DFT results

Mg2PdAg in Fm-3m
functional: HSE06
remark: doubtful: it includes the strain energy of another functional's geometry
heat of formation: -0.55 eV per atom

Ca<sub>2</sub>Pb<sub>3</sub>Bi<sub>2</sub>O<sub>2</sub> in P-4m2
functional: PBEsol
remark: without LO-TO splitting
highest phonon wavenumber at q = 0 (without LO–TO splitting): 310 cm-1

Cu<sub>2</sub>Zn<sub>3</sub> in R-3m
functional: WC
electronic DOS in a window of about ±0.2 eV centered on the Fermi energy: 0.207 states/eV per atom

AuCu<sub>2</sub>SbS<sub>4</sub> in I-42m, uniaxial strain ∥ [001]: +1%
functional: MGGAC
theoretical bandgap energy: 0.00 eV

ZrNbW2C2 in Pm
functional: PBEsol
polycrystalline longitudinal sound velocity: 5.963 km/s
v<sub>t</sub> (polycrystal): 3.296 km/s
Debye temperature from elastic wave velocities: 458.6 K

Na<sub>5</sub>CuO<sub>2</sub>Te in P4/mmm
functional: r2SCAN
hole effective mass (harmonic mean over directions): 1.239 m0

B19 MoRh, [100]–[001] shear strain: +1.5%
functional: r2SCAN
remark: without LO-TO splitting
highest phonon wavenumber at q = 0 (without LO–TO splitting): 222 cm-1

CuIn<sub>4</sub>AlTe<sub>8</sub> in P-42m
functional: LDA
mean atomic volume: 31.5 Å^3/atom

MgCo in P4/mmm
functional: PBEsol+DMFT
largest paramagnetic-state d-shell local moment at long times: 0.991 μB
instantaneous d-shell moment (maximum over sites): 1.527 μB
quasiparticle mass enhancement 1/Z: 3.558

ZrCo2Sb2 in I4/mmm
functional: SOGGA
remark: without LO-TO splitting
highest phonon wavenumber at q = 0 (without LO–TO splitting): 293 cm-1

ZrSSe in P3m1, biaxial ε<sub>∥</sub> = +3%, (0001) plane
functional: r2SCAN+rVV10
theoretical bandgap energy: 1.05 eV
experiment: ZrSSe (P-3m1): band gap 1.46 eV (single crystal, n-type, approximate)

NbPt<sub>3</sub> in P4/mmm
functional: LDA
electronic DOS in a window of about ±0.2 eV centered on the Fermi energy: 0.742 states/eV per atom
mean carrier speed at the Fermi energy: 5.922 10⁵ m/s